[PBEsol (partly with r2SCAN force constants) + T-matrix and Boltzmann transport] alpha-gallium oxide [R3̄c, No. 167], Zn at an interstitial site (Znᵢ), charge state +2, free-carrier scattering neglected, directionally averaged (remark: the same calculation in r2SCAN missed its lab check on dopants that give free carriers; the defect's scattering is probably a little low): threshold defect concentration (lowering the lattice thermal conductivity at 300 K by 10%) = 3.8e+19 cm⁻³, threshold defect concentration (lowering the lattice thermal conductivity at 300 K by 50%) = 6.8e+20 cm⁻³
[r2SCAN] titanium disilicide [Cmcm, No. 63], Snᵢ migration, setting with a shortest and b longest (remark: not checked against measurements): migration barrier (along [001]) = 2.15 eV, migration barrier (within the (010) plane) = 2.18 eV, migration barrier (in all three dimensions) = 3.22 eV, solution energy at the highest saddle (against bulk Sn) = 8.08 eV
[HSE06] a-In-Zn-O (In:Zn = 1:5) containing an Cl_i defect, site mean (remark: a learned potential made the glass; not checked against measurements; a lower hop is often missed; one hop doesn't show how mobile it is): lowest single-hop barrier (charge -1, Cl moves to another place) = 1.42 eV
[ωB97M-V/C-PCM//B3LYP-D4] aqueous cleavage of the Ga-O bond of Ga(OH)2(H2O)-OZn(OH)(H2O)2 (a cluster model of an oxide of In, Ga, Zn or Sn, such as IGZO or ITO) by oxalic acid, 3 additional explicit water molecules, 1 M etchant, alternative to the lowest pathway found, incoming group binds to the metal first (remark: this method missed its lab check; rough, as a constrained structure stands in for a saddle; the metal has fewer neighbors than in many solids, so may react far more easily than its film; the metal may hold too few waters; ωB97M-V's barriers on metals are below measured ones; forms with a further bridge, which can be much lower, were left out): Gibbs energy barrier at 25 °C (largest rise from the reactants or any minimum reached first) = 69.5 kJ/mol
[r2SCAN+rVV10 with HSE06 band edges] BiSbTe₃ [P2/m, No. 10], substitutional Cd on the Sb site (Cd_Sb), chemically ordered alloy, elemental reservoirs (Δμ_i = 0 for all species) (remark: an unsure finite-size correction; not checked against measurements): formation energy with Fermi level in mid gap = -0.58 eV, most stable charge with Fermi level in mid gap = -1 e
[PBEsol ΔSCF on HSE06 geometries] amorphous Al₂O₃ with an amorphous ZrO₂ overlayer, Al atom (bonded to 4 O at 1.84 to 1.87 Å; 1.7 Å from the defect's centre; 2.7 Å into the amorphous Al2O3 from the interface) at an O vacancy (charge 0; 1.1 Å into the amorphous Al2O3 from the interface) in a stack (remark: atoms' shifts narrowly missed their lab check; one small model of the interface; the frozen core made Al's shifts 12% off in test molecules): core-level Al 2p binding-energy shift (relative to the same atom without the defect) = -0.83 eV, initial-state part of the Al 2p shift (relative to the same atom without the defect) = -0.25 eV, final-state (screening) part of the Al 2p shift (relative to the same atom without the defect) = -0.58 eV
[r2SCAN] zinc at a Σ7 (321)[1̄11] symmetrical tilt grain boundary in face-centered cubic rhodium, solute concentration per unit boundary area: 1.23 nm⁻² (remark: this method missed its lab check): segregation energy from its most stable site in bulk Rh (negative if bound) (most stable site) = -0.14 eV
[HSE06] monoclinic zirconia [P2₁/c, No. 14], complex formed by substitutional Si on the Zr site and substitutional Y on the Zr site (Si_Zr–Y_Zr), charge 0, spin 1/2, about C1 symmetry, nucleus: O with 3 Zr at 2.10 to 2.22 Å and 1 O at 2.18 Å, 2.18 Å from the atom with the most spin (remark: a lower, rearranged state exists): isotropic ¹⁷O hyperfine coupling a = -58.3 MHz, axial ¹⁷O hyperfine coupling b (A∥ = a + 2b) = -56.9 MHz, quadrupole coupling eQVzz/h of ¹⁷O = -6.22 MHz, field-gradient asymmetry η = 0.39, net spin on the atom (in its Voronoi cell) = 0.354 electrons, net s spin on the atom (in its PAW sphere) = 0.010 electrons
[r2SCAN on HSE06 geometries] 4H-silicon carbide [P6₃mc, No. 186], complex formed by substitutional vanadium on the Si site and H at an interstitial site, 4H polytype, charge -2, spin 1, on the quasi-cubic site of Si, about Cs symmetry, nucleus: C with 3 Si at 1.82 to 1.84 Å and 1 V at 2.07 Å, 2.07 Å from the atom with the most spin (remark: in a test radical the isotropic part was over 25% off the all-electron value): isotropic ¹³C hyperfine coupling a = -10.3 MHz, axial ¹³C hyperfine coupling b (A∥ = a + 2b) = 0.27 MHz
[rev-vdW-DF2] single H atom on RuSi (CsCl type) (110) terminated by both Ru and Si, with 12.3 preadsorbed F per nm², 0.97 nm² of surface per periodic cell (remark: the surface itself rearranges; the layer rearranges into a lower form than its reference; an adsorbed state may be short-lived; the layer has a lower arrangement that the search missed; may include a further rebuilding of the surface): shortest bond from adsorbate H to surface Ru = 1.82 Å
[HSE06-D3(BJ)//r2SCAN+rVV10 with a ωB97M-V cluster correction] Si(100)-(2×1) slab fully Cl-capped at the dimers, one Cl per dimer atom, etch step Cl(g) → Cl (on its neighbour Si), with the surface's C-Si (the named bond) parted (the first reaction of Cl• near the C-Si dimer bond of (*Si)2(*SiCl)CCl; C in place of the reacting Si atom), simulation cell with a 1.18 nm² cross-section parallel to the surface (remark: r2SCAN+rVV10 missed its lab check on barriers; another bond may react more easily; semilocal DFT tends to lower or remove radicals' barriers; the etchant has already bound at the start; the saddle may be that of another motion; without the halogen atom's spin-orbit coupling): transition-state energy (relative to the separated reactants) = -0.15 eV
[DD-r2SCAN] α-Al2O3 [R-3c], Ni on Al's site, net spin 1 μB at charge 0 and 2 μB at charge -1 (remark: a lower electronic state was found; such barriers missed their lab check, and real ones can be far lower): Marcus capture barrier (hole capture at charge -1) = 0.26 eV
[r2SCAN-D4//ωB97X-D3(BJ)] reactant complex of the gas-phase ligand exchange Ir(EtCp)(cod) + AlCl3 → Ir(cod)Cl + Al(EtCp)Cl2, singlet; cod: 1,5-cyclooctadiene (remark: not checked against measurements): enthalpy at 298 K relative to the separated reactants = -68.7 kJ/mol
[r2SCAN ΔSCF] amorphous HfO₂ sandwiched between Ti₃AlC(001) electrodes, Al atom (bonded to 1 O at 1.90 Å and 7 Ti at 2.61 to 3.11 Å; 3.2 Å from the defect's centre; in the electrode's outer plane) at Al on Hf's site (2.9 Å into the amorphous HfO2 from the electrode's outer plane) in a stack (remark: atoms' shifts narrowly missed their lab check; one small model of the interface; includes a wider rearrangement of the stack; the stack's own moments are left out): core-level Al 2p binding energy (from the Fermi level, calibrated to one measured line) = 72.52 eV
[ωB97M-V//ωB97X-D3(BJ)] gas-phase dissociation InMe2(iPr-amd)⁻ (rearranged) → InMe2 + iPr-amd⁻, iPr-amd: N,N'-diisopropylacetamidinato (remark: not checked against measurements; the ion is at best metastable): dissociation energy at 0 K = 1.71 eV
[r2SCAN molecular dynamics] rearranged form of amorphous SiO2 with free OH, then modified (added HCl: 4.1 per nm²), recoil ejection of SiCl2 from the surface, kick along the outward normal to the group SiCl2 as a whole, which has 2 Si-O bonds to the surface and whose Si lies 1.29 Å below the highest atom, 1.45 nm² cell at 0 K, one trajectory after a recoil of 32.21 eV (remark: a learned potential made the glass): rise of the SiCl2 (at 6.83 fs) = 0.53 Å, rise of the SiCl2 (at 13.76 fs) = 1.04 Å, rise of the SiCl2 (at 20.9 fs) = 1.51 Å, rise of the SiCl2 (at 29.68 fs) = 2.05 Å, rise of the SiCl2 (at 37.76 fs) = 2.51 Å, rise of the SiCl2 (at 47.78 fs) = 3.06 Å